Calculated properties

| compound | space group | case | theory | remark | volume per atom [Å3/atom] |
|---|---|---|---|---|---|
| orthorhombic Ag2MgCl2Br2 | Cmmm, No. 65 | - | LDA | - | 22.4 |
| orthorhombic ordered Hg0.75Mg0.25S | Amm2, No. 38 | - | r2SCAN | - | 25.2 |
| tetragonal intermetallic Mn5RuFe4 | P4/mmm, No. 123 | - | SevenNet-l3i5 (machine-learned potential) | doubtful: it relaxed to a cell whose proportions differ from the given one's by over 8% | 11.2 |
| orthorhombic lead vanadium nitride (Pb3VN3) | Cmcm, No. 63 | - | r2SCAN | - | 19.1 |
| orthorhombic intermetallic AgCuCoSn | Pmmm, No. 47 | - | rVV10 | - | 15.6 |
| Y2ScCu9 | R-3m | - | r2SCAN | - | 15.2 |
| cubic sodium iridium bromide (Na2IrBr6) | Fm-3m, No. 225 | - | PET-OMat-S (machine-learned potential) | - | 29.9 |
| orthorhombic copper magnesium chloride (Cu2MgCl4) | Aem2, No. 39 | under 1.5 GPa | r2SCAN | - | 21.0 |